Compound; Case; Theory; Density of states within about 0.2 eV of the Fermi level [states/eV per atom]; Energy relative to the unstrained cell [meV/atom]; Uniaxial stress, positive in tension [N/m]
ZrSnSe4; sheet, +2% uniaxial strain in its plane, at right angles to a shortest lattice vector; optB88-vdW; 0.224; 2.045; 0.891